With HSE06, we obtain for a (11-20) film of InGa4Bi (about 7 Å thick, with Sn for the outermost Ga) (remark: doubtful) a near-Fermi-level density of states (DOS, window half-width ≈ 0.2 eV) of 0.457 states/eV per atom. With PBEsol, we obtain for a BiSn4Te5(110) slab (I4/m, tetragonal) (film 7.0 angstroms in thickness) a near-Fermi-level density of states (DOS, window half-width ≈ 0.2 eV) of 0.407 states/eV per atom. Calculations on an InSnZn(110) slab (F-43m, cubic) (film 18.6 angstroms in thickness) with r2SCAN+rVV10 yield a near-Fermi-level density of states (DOS, window half-width ≈ 0.2 eV) of 0.434 states/eV per atom. Calculations on a (11-20)-oriented film of PdRh (slab thickness of about 10 Å) with r2SCAN yield a near-Fermi-level density of states (DOS, window half-width ≈ 0.2 eV) of 1.695 states/eV per atom.